First-principles data

Calculations on Mo6IrPt (Pm-3) with PBEsol yield a DOS within ~0.4 eV of EF of 1.064 states/eV per atom.
With r2SCAN+rVV10, we obtain for a tetragonal ScNiC2(100) slab (P4/nmm, tetragonal) (5.0 Å film) a specific surface energy of 2.46 J/m².
With HSE06, we obtain for Cd substituting for Ca in CaPtSiGe2 (I4mm) (1 in 5) a DOS within ~0.4 eV of EF of 0.262 states/eV per atom.
With r2SCAN+rVV10, we obtain for an Al dopant on a Fe site in orthorhombic Na2FeSe2 (Ibam, orthorhombic) (1 in 6) (remark: not the ground state) a calculated width of the largest electronic gap close to EF of 0.776 eV and a calculated ε(lowest unoccupied) − ε(highest occupied) of 0.776 eV.
With HSE06, we obtain for a P dopant on an O site (site 3 of 3) in monoclinic InMoO4F (C2/m, monoclinic) (1 in 16) a substitutional energy of 5.03 eV.
With r2SCAN, we obtain for orthorhombic ordered Cd0.25Zn0.75S0.75Te0.25 (Imm2, orthorhombic) an E_form of -0.77 eV atom⁻¹.
With r2SCAN, we obtain for a neutral interstitial C atom in orthorhombic TiIrGe (Pnma, orthorhombic) (24-atom cell, from the pure elements) a formation energy E_f of 1.59 eV.
With vdW-DF-cx, we obtain for a two-dimensional crystal of ordered In0.75Ga0.25Te0.5Se0.5 (remark: doubtful: it includes the strain energy of another functional's geometry) an E_form of -0.29 eV atom⁻¹.
With r2SCAN, we obtain for a neutral Cr-on-Ti antisite defect (site 3 of 4) in monoclinic WTi8CrC10 (C2/m, monoclinic) (40-atom cell, from the pure elements) a formation energy E_f of 2.41 eV.
Calculations on a Ta dopant on a Zr site in hexagonal Zr2NiZn3 (P63/mmc, hexagonal) (1 in 12) with PET-OMAD-S (machine-learned potential) yield a substitutional energy of 0.77 eV.
Calculations on a neutral Zr-on-Hf antisite in HfZrO4 (I41md) (24-atom cell, from the pure elements) with MS-PBEl (remark: doubtful: it includes the strain energy of another functional's geometry) yield a formation energy E_f of 0.15 eV.
With r2SCAN+SOC, we obtain for tetragonal Ti2SiAs3 (P-4m2, tetragonal) a DOS within ~0.4 eV of EF of 0.310 states/eV per atom.
Calculations on a Ga dopant on a Sn site in rhombohedral SnSb2Te4 (R-3m, rhombohedral) (25% Ga) with LDA yield a calculated ε(lowest unoccupied) − ε(highest occupied) of 0.000 eV.
With PBEsol, we obtain for a hexagonal Ti2VC(11-20) slab (P63/mmc, hexagonal) (4.4 Å film) a WF of 3.56 eV.
With r2SCAN, we obtain for a Bi dopant on a Sb site (site 2 of 3) in monoclinic Al4B2As3Sb3 (Cm, monoclinic) (1 in 9) a unit cell dimension a of 17.50 Å, a lattice constant b of 3.959 Å, a lattice parameter c of 8.012 Å, an average distance from the dopant site to its nearest neighbor of 2.352 Å and a volumetric strain based on volume per atom of 0.553 %.
With r2SCAN+rVV10, we obtain for monoclinic Ga2S5 (C2/m, monoclinic) (remark: doubtful: it includes the strain energy of another functional's geometry) an E_form of -0.50 eV atom⁻¹.
With PBEsol, we obtain for monoclinic Mn2Cr3WB8 (C2, monoclinic) a mean atomic volume of 8.1 A^3/atom.
Calculations on a neutral missing Cs atom in trigonal Cs2PdTeO6 (P-3m1, trigonal) (30-atom cell) with r2SCAN yield a mean radial shift ⟨Δr⟩ of the defect's first neighbours (negative if inward) of 0.035 Å and a maximum atomic displacement in the host lattice of 0.170 Å.
Calculations on Sr4Mg3 (P6/mmm) with PBEsol yield a DOS within ~0.4 eV of EF of 1.107 states/eV per atom.
Calculations on cubic Rh4NiPt3Ge4 (P-43m, cubic) with PET-OMat-S (machine-learned potential) yield an E_form of -0.42 eV atom⁻¹.
Calculations on an orthorhombic Sc2MnRh3(100) slab (Cmmm, orthorhombic) (4.4 Å film) with HSE06 yield a calculated band gap of 0.00 eV.
With PBEsol, we obtain for a monoclinic ordered GaP0.5Sb0.5(010) slab (C2/m, monoclinic) (5.5 Å film) (remark: doubtful) a DOS within ~0.2 eV of EF of 0.521 states/eV per atom.
Calculations on neutral interstitial Se in hexagonal Ti4C2AsSe (P-6m2, hexagonal) (32-atom cell, from the pure elements) with PBEsol yield a formation energy E_f of 4.68 eV.
Calculations on Ni7Ge (P-6m2) with PET-OMat-S (machine-learned potential) yield a B0 of 190 GPa.